Simulation summary

Mn at an interstitial site in cristobalite-like GeSe₂ in I4̄2d, no. 122 was studied in r2SCAN+rVV10, where its net atomic charge of Mn from Bader analysis, defect charge state +2 equals 1.15 e, its net atomic charge of Mn from Bader analysis, defect charge state 0 equals 1.10 e, its net atomic charge of Mn from Bader analysis, defect charge state -2 equals 1.06 e and its net atomic charge of Mn from Bader analysis, defect charge state -3 equals 0.99 e. A top Mn atom (originally bonded to 5 Cl) carrying 1 NMe3 on (101̄4) surface of MnCl₂ (simulation cell with a 1.58 nm² cross-section parallel to the surface) was studied in r2SCAN+rVV10, where its QTAIM charge of the Mn atom equals 1.43 e, its total Bader charge on the ligands equals 0.08 e, its outward atomic displacement of Mn equals 0.48 angstrom, its d_min(Mn–surface) equals 2.48 angstrom and its number of bonds still linking the Mn atom to the surface equals 5.